Calculated properties

lithium iron(III) oxide (space group Pna2<sub>1</sub>, #33), temperature: 600 K
functional: r²SCAN+U
κ<sub>L</sub>,a: 7.8 W/m·K
κ<sub>L</sub> along b: 7.5 W/m·K
lattice thermal conductivity along the c axis: 8.7 W/m·K

Ca4As2Se (space group Fd-3m), at 300 K
functional: r²SCAN+rVV10
phonon thermal conductivity (κ<sub>ph</sub>): 4.2 W/m·K
isotopically pure κ<sub>ph</sub>: 4.3 W/m·K
lattice thermal conductivity at a crystallite size of 100 nm: 2.6 W/m·K
lattice thermal diffusivity: 3.5 mm²/s
C<sub>V</sub>: 1.21 MJ/(m³ K)
heat-capacity-weighted mean anharmonic linewidth relative to frequency (%): 1.1

yttrium oxytungstate (space group P4<sub>2</sub>/mnm, #136), temperature: 300 K
functional: r2SCAN meta-GGA
κ<sub>L</sub>,a: 7.9 W/m·K
κ<sub>L</sub> along b: 7.9 W/m·K
lattice thermal conductivity along the c axis: 5.9 W/m·K

AuScS<sub>2</sub> (space group R-3m, #166), temperature: 600 K
functional: r2SCAN meta-GGA
phonon thermal conductivity (κ<sub>ph</sub>): 3.5 W/m·K
isotopically pure κ<sub>ph</sub>: 3.5 W/m·K
lattice thermal conductivity at a crystallite size of 100 nm: 2.7 W/m·K
lattice thermal diffusivity: 2.0 mm²/s
C<sub>V</sub>: 1.77 MJ/(m³ K)
heat-capacity-weighted mean anharmonic linewidth relative to frequency (%): 4.2

MgCoO<sub>2</sub> (space group P2<sub>1</sub>/m, #11), temperature: 300 K
functional: r²SCAN+U
phonon thermal conductivity (κ<sub>ph</sub>): 14 W/m·K
isotopically pure κ<sub>ph</sub>: 15 W/m·K
lattice thermal conductivity at a crystallite size of 100 nm: 8.6 W/m·K
lattice thermal diffusivity: 4.2 mm²/s
C<sub>V</sub>: 3.43 MJ/(m³ K)
heat-capacity-weighted mean anharmonic linewidth relative to frequency (%): 1.4

CaPd(BO<sub>3</sub>)<sub>2</sub> (space group R-3, #148), temperature: 600 K
functional: r2SCAN meta-GGA
κ<sub>L</sub>,a: 8.3 W/m·K
κ<sub>L</sub> along b: 8.3 W/m·K
lattice thermal conductivity along the c axis: 3.9 W/m·K

CuIrSiS<sub>4</sub> (space group Imma, #74), temperature: 600 K
functional: r2SCAN meta-GGA
κ<sub>L</sub>,a: 7.5 W/m·K
κ<sub>L</sub> along b: 8.3 W/m·K
lattice thermal conductivity along the c axis: 7.6 W/m·K

LiSr<sub>2</sub>CoN<sub>2</sub> (space group P4<sub>2</sub>/mnm, #136), temperature: 600 K
functional: r2SCAN meta-GGA
κ<sub>L</sub>,a: 4.8 W/m·K
κ<sub>L</sub> along b: 4.8 W/m·K
lattice thermal conductivity along the c axis: 3.1 W/m·K

Sr<sub>2</sub>Ni(BO<sub>3</sub>)<sub>2</sub> (space group C2/m, #12), temperature: 300 K
functional: r²SCAN+U
κ<sub>L</sub>,a: 4.0 W/m·K
κ<sub>L</sub> along b: 4.3 W/m·K
lattice thermal conductivity along the c axis: 3.5 W/m·K

palladseite (Pd<sub>17</sub>Se<sub>15</sub>), temperature: 300 K
functional: r2SCAN meta-GGA
remark: metallic, and in good metals electrons carry most of the heat; the lattice part leaves out scattering by electrons, so may be too high
phonon thermal conductivity (κ<sub>ph</sub>): 1.5 W/m·K
isotopically pure κ<sub>ph</sub>: 1.5 W/m·K
lattice thermal conductivity at a crystallite size of 100 nm: 1.1 W/m·K
lattice thermal diffusivity: 0.74 mm²/s
C<sub>V</sub>: 2.06 MJ/(m³ K)
heat-capacity-weighted mean anharmonic linewidth relative to frequency (%): 2.0

TiGeMoO<sub>6</sub> (space group P-31c, #163), temperature: 300 K
functional: r²SCAN+U
phonon thermal conductivity (κ<sub>ph</sub>): 9.1 W/m·K
isotopically pure κ<sub>ph</sub>: 9.2 W/m·K
lattice thermal conductivity at a crystallite size of 100 nm: 6.4 W/m·K
lattice thermal diffusivity: 3.1 mm²/s
C<sub>V</sub>: 2.94 MJ/(m³ K)
heat-capacity-weighted mean anharmonic linewidth relative to frequency (%): 2.1

ZnAl<sub>2</sub>Se<sub>3</sub>S (space group P1, #1), temperature: 300 K
functional: r2SCAN meta-GGA
κ<sub>L</sub>,a: 9.6 W/m·K
κ<sub>L</sub> along b: 9.7 W/m·K
lattice thermal conductivity along the c axis: 11 W/m·K

Ag<sub>2</sub>CdSnS<sub>4</sub> (space group I-42m, #121), temperature: 300 K
functional: r²SCAN+rVV10
κ<sub>L</sub>,a: 0.64 W/m·K
κ<sub>L</sub> along b: 0.64 W/m·K
lattice thermal conductivity along the c axis: 0.42 W/m·K

Mg<sub>2</sub>HgZnS<sub>4</sub> (space group I-42m, #121), temperature: 300 K
functional: r2SCAN meta-GGA
κ<sub>L</sub>,a: 4.5 W/m·K
κ<sub>L</sub> along b: 4.5 W/m·K
lattice thermal conductivity along the c axis: 2.9 W/m·K

GaTiSbO<sub>6</sub> (space group P4<sub>2</sub>nm, #102), temperature: 300 K
functional: r2SCAN meta-GGA
κ<sub>L</sub>,a: 13 W/m·K
κ<sub>L</sub> along b: 13 W/m·K
lattice thermal conductivity along the c axis: 14 W/m·K

Y<sub>2</sub>MnCrO<sub>6</sub> (space group P2<sub>1</sub>/c, #14), temperature: 300 K
functional: r²SCAN+U
κ<sub>L</sub>,a: 7.2 W/m·K
κ<sub>L</sub> along b: 7.8 W/m·K
lattice thermal conductivity along the c axis: 7.5 W/m·K